| crystal | space group | case | theory | result | expt. |
|---|---|---|---|---|---|
| Al2Tc3 | P4/nmm | - | r2SCAN | mass per unit volume 8.30 g/cm3; energy relative to competing phases 22 meV/atom; energy of cohesion 5.64 eV/atom; N(EF) 0.40 per eV per atom | - |
| CaGaIr | Pnma | - | r2SCAN | mass per unit volume 8.72 g/cm3; energy relative to competing phases -2 meV/atom; energy of cohesion 4.69 eV/atom; N(EF) 0.43 per eV per atom | - |
| Ge7InZr4 | I-4m2 | - | r2SCAN | mass per unit volume 7.32 g/cm3; energy relative to competing phases 21 meV/atom; energy of cohesion 4.95 eV/atom; N(EF) 0.23 per eV per atom | - |
| Cd5SeTe4 | P3m1 | - | r2SCAN+rVV10 | mass per unit volume 5.74 g/cm3; energy relative to competing phases 14 meV/atom; energy of cohesion 2.48 eV/atom | - |
| Au3Bi4La3 | I-43d | - | r2SCAN | mass per unit volume 10.90 g/cm3; energy relative to competing phases -71 meV/atom; energy of cohesion 4.05 eV/atom | - |
| rock-salt AgF | - | no spin | r2SCAN | mass per unit volume 7.06 g/cm3; N(EF) 0.085 per eV per atom | AgF (Fm-3m): density 7.076 g/cm³ (293 K) |
| Zr3N4 | Pnma | - | r2SCAN | mass per unit volume 6.62 g/cm3; energy of cohesion 6.91 eV/atom | Zr3N4 (cubic (c-Zr3N4), I-43d): density 7.15 g/cm³ |
| Hf2O2Sb | I4/mmm | - | r2SCAN | mass per unit volume 11.04 g/cm3; energy relative to competing phases 107 meV/atom; energy of cohesion 6.61 eV/atom; N(EF) 0.26 per eV per atom | - |
| C2La2Se | C2/c | - | HSE06 | mass per unit volume 5.83 g/cm3; energy relative to competing phases -48 meV/atom | - |
| Mn6O12Sb | R-3 | - | r2SCAN | mass per unit volume 5.40 g/cm3; energy relative to competing phases 71 meV/atom; energy of cohesion 4.86 eV/atom; N(EF) 0.19 per eV per atom | - |
| KSi2O3N | P6322 | - | r2SCAN | mass per unit volume 2.71 g/cm3; energy relative to competing phases 14 meV/atom; energy of cohesion 5.76 eV/atom | - |
| Ba2BiNbO6 | R-3 | - | r2SCAN | mass per unit volume 7.08 g/cm3; energy relative to competing phases 22 meV/atom; energy of cohesion 5.68 eV/atom | - |